crystal	system	functional	interatomic distance across the newly formed H–Zr bond in the relaxed product [Å]
hydroxylated monoclinic ZrO2(-111), with 4.5 bridging OH per nm²	reaction C5H7O2* + H2 → Hacac + H* at a full inhibitor layer of acetylacetone (enol) (bound by Hacac + OH* → C5H7O2* + H2O; 3.0 per nm²), 1.33 nm² cell	r²SCAN+rVV10	2.02